DFT results

DFT-r2SCAN run on LaRhGe [Pnma] finished: net magnetization = 0.00 μB/atom
DFT-r2SCAN run on Ti2TaTl(001) surface [P4/mmm] (remark: on the Ti side of (001), with the saddle 0.69 eV below the gas) finished: dissociative adsorption barrier of gas-phase H2O (r2SCAN) = 0.00 eV